amorphous Ga-Zn-O with Ga:Zn = 1:5, Zn atom (bonded to 4 O at 1.94 to 1.97 Å), defect-free, quenched sample 7 by HSE06 on r²SCAN geometries (remark: such values missed their lab check; a learned potential made the glass) => ⁶⁷Zn NMR quadrupolar coupling parameter C_Q -9.7 MHz
amorphous In-Zn oxide (In:Zn = 1:2), Zn atom (neighbours O at 1.90, 1.91 and 1.96 Å; H at 1.71 Å; nearest metal Zn at 2.88 Å; 1.71 Å from the defect) at an O vacancy holding one H (charge -1; as H on metal; the missing O was bonded to 3 In and 2 Zn; nearest metals In at 1.8 Å, Zn at 2.1 Å, In at 2.3 Å, In at 2.8 Å and Zn at 2.9 Å) by DFT (r2SCAN) (remark: such values missed their lab check; a learned potential made the glass; it may ionize in a larger cell; metals trap two of the electrons, and in HSE06 such forms are almost never as stable as charge +1) => ⁶⁷Zn NMR quadrupolar coupling parameter C_Q 14.3 MHz, EFG asymmetry parameter η 0.55
amorphous phase of In-Ga-Zn-O with 1:3:6 cation stoichiometry, Zn atom (bonded to 4 O at 1.90 to 2.00 Å), defect-free, quenched sample 8 by HSE06 on r²SCAN geometries (remark: such values missed their lab check; a learned potential made the glass) => ⁶⁷Zn NMR quadrupolar coupling parameter C_Q -16.0 MHz